First-principles data

Calculations on the reaction Si-O + H2 → Si-H + H-O of one molecule with one Si-O bond in amorphous La2Si2O7 (lowest found in a search over such bonds) with PBE0-D3(BJ) on r²SCAN+rVV10 geometries (remark: barely checked against measurements; a learned potential made the glass; probably about 0.2 eV too low, to judge by coupled cluster on molecules; the search is unsure in glasses with a metal; the attacked bond doesn't fully break) yield a transition-state energy relative to the gas-phase molecule and pristine glass of 1.07 eV.